Computed values

Formula	System	Functional	Remark	¹⁷O C_Q [MHz]
amorphous In-Ga mixed oxide with a molar In-to-Ga ratio of 1:5	O atom (bonded to 3 Ga at 1.85 to 1.93 Å), defect-free quenched configuration #6	r2SCAN with semicore states	such values missed their lab check; a learned potential made the glass	5.50
amorphous phase of In-Ga-Zn-O with 2:1:3 cation stoichiometry	O atom (bonded to 2 In and 2 Zn at 1.99 to 2.18 Å) (the lower in coupling of 2 such), defect-free quenched configuration #4	r2SCAN with semicore states	such values missed their lab check; a learned potential made the glass; the sign means little, as η is near 1	-2.80